Simulation summary

formula  symmetry  case  functional  remark  result
ZB GaAs  -  Sc_Ga center, net charge 0 e  DFT-r2SCAN  such values missed their lab check, which had only other elements; one k-point can split like atoms by about 0.3 eV  initial-state Ga 2p binding-energy shift from the perfect crystal (mean over 3 atoms 4.0 Å from the defect's centre) 0.01 eV; initial-state Ga 2p binding-energy shift from the perfect crystal (mean over 8 atoms 4.1 Å from the defect's centre) 0.00 eV
wurtzite GaN  P63mc, hexagonal  Li_Ga–Sn_Ga pair, net charge -1 e  DFT-r2SCAN  such values missed their lab check, which had only other elements  initial-state Ga 2p binding-energy shift from the perfect crystal (mean over 2 atoms 3.5 Å from the defect's centre) -0.64 eV; initial-state Ga 2p binding-energy shift from the perfect crystal (one atom 3.9 Å from the defect's centre) -0.57 eV; initial-state Ga 2p binding-energy shift from the perfect crystal (mean over 2 atoms 4.1 Å from the defect's centre) -0.67 eV; initial-state Ga 2p binding-energy shift from the perfect crystal (mean over 2 atoms 4.5 Å from the defect's centre) -0.67 eV